{"formula": "fluorinated monoclinic HfO2(-111) surface (18.3 F/nm²)", "case": "Xe atom (bonded to 2 F) of intact adsorbed XeF2, coverage 0.76 × 10¹⁴ cm⁻²", "xc": "r2SCAN ΔSCF on r2SCAN+rVV10 geometries", "remark": "its lab check passed, but had no case like this; the surface is metastable, as it has a lower form; a bond of the surface opens; less sure, as electrons probably drifted into a level that the hole pulls down", "Xe 3d5/2 binding energy (referenced to the vacuum level of the adsorbate-free surface, calibrated to one measured line) [eV]": 679.73}